Calculated properties

TaTiCN [R3m, No. 160], (11-20) face, 6.1 Å thick; optB88-vdW; D(E) averaged from about 0.2 eV below to about 0.2 eV above EF 0.460 states/eV per atom
TiTa2O6 [P4_2/mnm, No. 136], (001) face, 13.3 Å thick; HSE06 hybrid DFT; D(E) averaged from about 0.2 eV below to about 0.2 eV above EF 0.112 states/eV per atom; spin polarization ratio near the Fermi energy 100 %; largest on-site spin moment 0.749 μB
YVGe [P4/nmm], (100) surface, 5.8 Å film; r2SCAN meta-GGA (remark: doubtful); D(E) averaged from about 0.2 eV below to about 0.2 eV above EF 0.554 states/eV per atom; spin polarization ratio near the Fermi energy -13.62 %; largest on-site spin moment 1.879 μB
Ni6Ge2Si [P-62m], (10-10) surface, 5.6 Å film; r2SCAN meta-GGA; D(E) averaged from about 0.2 eV below to about 0.2 eV above EF 0.600 states/eV per atom
LaIrSbO [P4/nmm], (100) surface, 6.3 Å film; r2SCAN meta-GGA; D(E) averaged from about 0.2 eV below to about 0.2 eV above EF 0.512 states/eV per atom
CaGe2As2 [R-3m]; LDA (VWN); D(E) averaged from about 0.2 eV below to about 0.2 eV above EF 0.064 states/eV per atom
Al2Zn3Cu4 [P-3m1, No. 164]; DFT (PBEsol); D(E) averaged from about 0.2 eV below to about 0.2 eV above EF 0.171 states/eV per atom
ordered PtSe1.5Te0.5 [Pm, No. 6], 2D sheet, 3 ML; r²SCAN-L; D(E) averaged from about 0.2 eV below to about 0.2 eV above EF 0.186 states/eV per atom
Zr2Mn2CGe2 [I4/mmm, No. 139], (100) face, 7.6 Å thick; r2SCAN meta-GGA; D(E) averaged from about 0.2 eV below to about 0.2 eV above EF 0.533 states/eV per atom; spin polarization ratio near the Fermi energy -13.22 %; largest on-site spin moment 3.773 μB
GaZnCuIr [I-4m2, No. 119], (100) face, 7.6 Å thick; HSE12; D(E) averaged from about 0.2 eV below to about 0.2 eV above EF 0.263 states/eV per atom
La3Pd2Sn4 [C2/m], (010) surface, 7.0 Å film; HSE06 hybrid DFT; D(E) averaged from about 0.2 eV below to about 0.2 eV above EF 0.717 states/eV per atom
Sc2Y3 [R-3m, No. 166], (11-20) face, 5.1 Å thick; DFT-LDA; D(E) averaged from about 0.2 eV below to about 0.2 eV above EF 2.672 states/eV per atom
Ni2Co2Fe [R3m, No. 160], (11-20) face, 4.9 Å thick; r2SCAN meta-GGA; D(E) averaged from about 0.2 eV below to about 0.2 eV above EF 0.766 states/eV per atom; spin polarization ratio near the Fermi energy -62.21 %; largest on-site spin moment 3.252 μB
Ag3Mg, (0001) thin film, roughly 7 angstroms thick; DFT (PBEsol); D(E) averaged from about 0.2 eV below to about 0.2 eV above EF 0.388 states/eV per atom
Ti3InS6 [R-3]; TM; D(E) averaged from about 0.2 eV below to about 0.2 eV above EF 0.420 states/eV per atom
Zn2CuAg [R-3m, No. 166], (11-20) face, 6.9 Å thick; SOGGA (remark: doubtful); D(E) averaged from about 0.2 eV below to about 0.2 eV above EF 0.405 states/eV per atom
MgSc6Ir5 [Immm], (001) surface, 6.9 Å film; HSE06 hybrid DFT; D(E) averaged from about 0.2 eV below to about 0.2 eV above EF 0.595 states/eV per atom
SnIn5Au3 [Imm2, No. 44]; r²SCAN+SOC; D(E) averaged from about 0.2 eV below to about 0.2 eV above EF 0.321 states/eV per atom
WTiN [I4_1md, No. 109]; rev-vdW-DF2; D(E) averaged from about 0.2 eV below to about 0.2 eV above EF 0.537 states/eV per atom
ZnCuPtTa [F-43m, No. 216]; HSE06 hybrid DFT; D(E) averaged from about 0.2 eV below to about 0.2 eV above EF 0.165 states/eV per atom; average band velocity magnitude at EF 2.917 10⁵ m/s
TiSiSb, (100) film, about 9 Å thick (on the ordered crystal's own axes), with V for the outermost Ti; DFT (PBEsol); D(E) averaged from about 0.2 eV below to about 0.2 eV above EF 0.744 states/eV per atom; spin polarization ratio near the Fermi energy 5.05 %; largest on-site spin moment 0.968 μB
Ni3RhSi2 [Pmc2_1, No. 26], (010) face, 6.9 Å thick; r²SCAN+rVV10; D(E) averaged from about 0.2 eV below to about 0.2 eV above EF 0.381 states/eV per atom
YCu4Zn2 [I4/mmm], (100) surface, 12.7 Å film; HSE06 hybrid DFT; D(E) averaged from about 0.2 eV below to about 0.2 eV above EF 0.300 states/eV per atom
Ag2Cu7 [I4/mmm], (101) surface, 10.9 Å film; DFT (PBEsol); D(E) averaged from about 0.2 eV below to about 0.2 eV above EF 0.296 states/eV per atom